Simulation summary

r2SCAN meta-GGA run on MgZn2Se3 (Cc) finished: calculated minimum direct energy gap = 2.31 eV
r2SCAN meta-GGA run on Ru₇Pa₃P₄(100) slab (C2/m) finished: workfunction = 3.83 eV
r2SCAN meta-GGA run on CaFe2O4-type La₂BaO₄ (remark: with a line 95% as strong at 342 cm⁻¹) finished: Raman shift of the strongest line above 50 cm⁻¹ = 321 1/cm
Meep, on r²SCAN run on perovskite PbRuO3 (Pnma) finished: wire-grid polarizer extinction ratio at 248 nm = 32.8 dB, 248 nm transmittance as a wire-grid polarizer = 45 %